SnGeS2 [P4/mmm] by r2SCAN meta-GGA → lattice constant a 3.973 Å, lattice constant c 5.616 Å, density 4.784 g/cm³, mean distance to the nearest neighbour 2.808 Å
CdMnSe₂ [C2/m, monoclinic] by optB88-vdW → net magnetic moment 0.0 μB/atom